Simulation summary

amorphous InGaZnO4 of low density (5.53 g/cm³), Ga atom (with a share of the trapped electrons; neighbours O at 1.84, 1.85 and 1.89 Å; nearest metal Zn at 2.57 Å; 1.68 Å from the defect) at an O vacancy (charge 0; the missing O was bonded to 1 In, 1 Ga and 1 Zn; nearest metals Zn at 1.4 Å, Ga at 1.7 Å, In at 1.9 Å, Zn at 2.8 Å and Zn at 3.4 Å) by LAK on r2SCAN geometries (remark: such values missed their lab check; a learned potential made the glass) → nuclear quadrupole coupling constant C_Q of ⁷¹Ga 20.7 MHz, EFG tensor asymmetry 0.28